{"compound": "α-NbO2", "space_group": "I41/a", "system": "F on O's site, on the 16f site with 3 Nb neighbours at a mean 2.08 Å", "method": "HSE06 hybrid DFT", "distance from the F atom to its nearest neighbour, Nb (charge +1) [Å]": 2.12, "displacement of the F atom from the lattice site (charge +1) [Å]": 0.03, "distance from the F atom to its nearest neighbour, Nb (charge 0) [Å]": 2.14, "displacement of the F atom from the lattice site (charge 0) [Å]": 0.07}